Sb₂SSeI₂ (Pmn2₁, orthorhombic); HSE06@PBE; theoretical bandgap: 2.09 eV
GaAl₂BN₄ (Cm, monoclinic); HSE06@PBE; theoretical bandgap: 4.77 eV
ordered Hf₀.₂₅Ti₁.₇₅N (Imm2, orthorhombic), strained +2.25% in shear between [010] and [001]; DFT-PBEsol; theoretical bandgap: 0.00 eV
CuZnAs (F-43m), +1% biaxial strain in the (001) plane; DFT-PBEsol; theoretical bandgap: 0.00 eV
AuAg2In (P3m1), -2.4% biaxial strain in the (11-20) plane; DFT-PBE; theoretical bandgap: 0.00 eV
TiSi₃O₈ (Immm, orthorhombic); mBJ; theoretical bandgap: 3.18 eV
BaPbHf₂O₆ (P4/mmm, tetragonal), under 5 GPa pressure; GW (G0W0@PBEsol); theoretical bandgap: 4.17 eV
ordered Si₀.₅Sn₀.₅ (R3̄m, rhombohedral); HSE06@PBE; theoretical bandgap: 0.94 eV
ordered Hf₀.₅Ti₀.₅O₂ (I4̄m2, tetragonal), +2% isotropic strain within the (001) plane; DFT-PBEsol; theoretical bandgap: 2.09 eV [experimental value: Hf0.5Ti0.5O2 (orthorhombic, Pbcn): optical gap 3.42 eV (film, as deposited, indirect allowed transition, XPS Hf:Ti 0.48:0.52, optical absorption)]
Si₅C₃ (P4̄3m, cubic); PBE+D3; theoretical bandgap: 0.00 eV
SiO₂ (C2, monoclinic); PBE0; theoretical bandgap: 8.30 eV [experimental value: SiO2 (phase not stated): band gap 9.0 eV (300 K)]
HfGeSi2O8 (Pmmm), +2.4% uniaxial strain along [100]; HSE06@PBE; theoretical bandgap: 3.44 eV
SrMn₂Sb₂ (P3̄m1, trigonal); DFT-PBEsol (remark: not the ground state); theoretical bandgap: 0.00 eV
FeGeSi (Ima2), no spin; DFT (LDA); theoretical bandgap: 0.00 eV
ordered InP₀.₅Sb₀.₅ (P4/mmm, tetragonal); DFT-r2SCAN; theoretical bandgap: 0.00 eV
RbNaS (P4/nmm); RPBE; theoretical bandgap: 2.29 eV